First-principles data

Sc5Sb4Te (I4/m, No. 87) by PBEsol+SOC => unscreened plasma frequency 3.4 eV, square root of the mean-square Fermi velocity 0.62 ×10⁶ m/s, electron–phonon coupling-weighted log-average phonon energy ħω_log 18 meV, λ-weighted rms phonon frequency √⟨ω²⟩ 21 meV, product λ⟨ω²⟩ of electron-phonon coupling strength and mean-square phonon energy 72 meV², phonon energy at which the cumulative electron-phonon coupling λ(ω) reaches half its total 24 meV
Ba2MoO3F4 (Cc, No. 9) by r²SCAN => distance to the convex hull 0.0 meV/atom, E_coh per atom 5.54 eV atom⁻¹, D_calc 5.25 g cm⁻³
ZnFeAlO4 (Imma, No. 74) by r2SCAN+U => rms vibrational amplitude of zinc along a single axis at T = 298 K 0.069 Å, rms vibrational amplitude of iron along a single axis at T = 298 K 0.063 Å, rms vibrational amplitude of aluminum along a single axis at T = 298 K 0.061 Å, rms vibrational amplitude of oxygen along a single axis at T = 298 K 0.066 Å
spodiosite-type Ca2(AsO4)Cl by r²SCAN => rms vibrational amplitude of calcium along a single axis at T = 0 K 0.050 Å, rms vibrational amplitude of arsenic along a single axis at T = 0 K 0.035 Å, rms vibrational amplitude of oxygen along a single axis at T = 0 K 0.060 Å, rms vibrational amplitude of chlorine along a single axis at T = 0 K 0.061 Å
Mg2Mo3O8 (P63mc) by r2SCAN+U => rms vibrational amplitude of magnesium along a single axis at T = 298 K 0.069 Å, rms vibrational amplitude of molybdenum along a single axis at T = 298 K 0.053 Å, rms vibrational amplitude of oxygen along a single axis at T = 298 K 0.069 Å
BaZnOS (Cmcm, No. 63) by r²SCAN => rms vibrational amplitude of barium along a single axis at T = 0 K 0.038 Å, rms vibrational amplitude of zinc along a single axis at T = 0 K 0.043 Å, rms vibrational amplitude of oxygen along a single axis at T = 0 K 0.067 Å, rms vibrational amplitude of sulfur along a single axis at T = 0 K 0.052 Å
ordered AgBSe0.5S1.5 (C2, No. 5) by r²SCAN => mean energy of the longitudinal polar phonons 36 meV
La2InGe2 (P4/mbm, No. 127) by r²SCAN => plasma frequency along the a axis 2.7 eV, Drude plasma energy ħω_p in the c direction 4.0 eV